First-principles data

Formula  Space group  Case  Method  Result
TaWO4  Cmmm  -  r2SCAN  heat of formation -2.4 eV/atom
Zn<sub>2</sub>PBr  R3m, rhombohedral  sulfur dopant on a phosphorus site, +1% biaxial strain in the (0001) plane (indexed on the ordered cell), 1 in 7  PBE  unit-cell parameter a 4.025 angstrom; c-axis length 21.88 angstrom; average distance from the impurity site to the 4 nearest atoms 2.385 angstrom; atomic volume change ΔΩ/Ω<sub>0</sub> -0.222 %
Al<sub>3</sub>BN<sub>4</sub>  -  two-dimensional structure  PBEsol  ionization potential (IP) 5.4 eV
WSeTe  Pnma, orthorhombic  two-dimensional structure, 1-layer-thick film  PET-OMAD-S+D3(BJ) (machine-learned potential)  cleaving energy 0.9 J/m2
WGeSi  Cm, monoclinic  (010) facet, slab thickness = 6.9 Å  PBEsol  surface energy 2.2 J/m2
PtCu<sub>2</sub>  I4/mmm, tetragonal  (100) facet, slab thickness = 6.9 Å  PBEsol  surface energy 2.1 J/m2
ordered ScAl<sub>0.5</sub>Ga<sub>0.5</sub>O<sub>3</sub>  R3, rhombohedral  -  SevenNet-l3i5 (machine-learned potential)  cell volume per atom 11 Å^3/atom
Pd<sub>2</sub>Pt<sub>4</sub>Ge<sub>3</sub>  Amm2, orthorhombic  (010) facet, slab thickness = 5.8 Å  PBE  work function Φ 5.0 eV
PdAu2Cu3Sn6  R3  -  TPSS  near-Fermi-level density of states (DOS, window half-width ≈ 0.4 eV) 0.339 states/eV per atom
ordered Ge<sub>0.5</sub>Si<sub>4.5</sub>C<sub>2</sub>  Cm, monoclinic  neutral native silicon interstitial, 42-atom supercell, elemental reference states  r2SCAN  formation energy E<sub>f</sub> 4.1 eV
PbSiGe<sub>2</sub>  P-4m2, tetragonal  neutral germanium vacancy, 32-atom supercell, elemental reference states  PET-MAD-S 1.6 (machine-learned potential)  formation energy E<sub>f</sub> 1.2 eV
Be<sub>3</sub>MgO<sub>4</sub>  I-42m, tetragonal  copper dopant on a magnesium site, substitution level 1/8  PBE  ΔE<sub>sub</sub> 4.8 eV